Simulation summary

formula; symmetry; functional; field gradient Vzz (W) [×10²¹ V/m²]; field gradient's asymmetry (W)
V3W2O12; Pbcn; r²SCAN+U; 3.40; 0.61